First-principles data

We ran PBE on ordered CoGe0.5Si0.5 (001) (P2_1) (film thickness 13.4 Å) and found that its WF is 4.34 eV.
We ran PBEsol on pyrite-type IrO2 (001) (film thickness 12.2 Å) and found that its WF is 5.52 eV.
When Ru2CoCuAl2 (100) (Cmmm) (film thickness 8.2 Å) is calculated with WC, the WF is 4.57 eV.
When WCoSi (100) (Pnma) (film thickness 12.0 Å) is calculated with PBE, the WF is 4.83 eV.
When TiAg (100) (P4/nmm) (film thickness 8.5 Å) is calculated with optB86b-vdW, the WF is 3.86 eV.
We ran PBE+D3(BJ) on a freestanding sheet of ordered CuS0.5Te0.5 (P4mm) (2L) (remark: doubtful) and found that its WF is 6.09 eV.
When the (001) surface of rock-salt HfN (Fm-3m) (9.0 Å film) is calculated with PBE, the WF is 2.05 eV. In experiments on HfN (Fm-3m), the work function is 3.7 eV.
When CrAu4 (110) (I4/m) (film thickness 4.6 Å) is calculated with RPBE, the WF is 4.69 eV.
When Al2Cd (100) (I4/mmm) (film thickness 10.6 Å) is calculated with PBEsol, the WF is 4.10 eV.
When the (010) surface of Hf4ZrN5 (Immm) (6.8 Å film) is calculated with optB88-vdW, the WF is 2.58 eV.
When the (100) surface of Ti3MoN2 (Imm2) (4.1 Å film) is calculated with PBEsol, the WF is 3.48 eV.
When a (100)-oriented film of ThSb2 (ca. 9 Å thick, outermost antimony exchanged for bismuth) is calculated with LDA, the WF is 4.94 eV.
We ran PBEsol on TaNbAsP (100) (Imm2) (film thickness 10.1 Å) and found that its WF is 4.76 eV.
When the (100) surface of TiCoSi (Pnma) (12.2 Å film) is calculated with LDA, the WF is 5.01 eV.
When a (111)-oriented film of Co (ca. 8 Å thick, outermost cobalt exchanged for nickel) is calculated with LDA, the WF is 5.32 eV.
When a (110)-oriented film of AuIn2 (ca. 9 Å thick, outermost gold exchanged for lithium) is calculated with WC, the WF is 3.69 eV.